[PET-OMat-S+D3(BJ) (machine-learned potential)] LiMgH3 (R-3, No. 148): elastic constant C44 = 40.58 GPa, ν (Hill average) = 0.141, polycrystalline longitudinal elastic wave velocity vl = 8.608 km s⁻¹, polycrystalline shear wave velocity = 5.565 km s⁻¹, Debye temperature from elastic constants = 874.7 K
[EAM (force field)] CoNi2Al2 (R-3m): elastic constant C44 = 73.01 GPa, ν (Hill average) = 0.333, polycrystalline longitudinal elastic wave velocity vl = 6.085 km s⁻¹, polycrystalline shear wave velocity = 3.046 km s⁻¹, Debye temperature from elastic constants = 443.1 K